Simulation summary

Q: What does r2SCAN meta-GGA give for CrCo2Ni2 (C2/m) (remark: doubtful)?
A: The volume is 11.0 Å³/atom.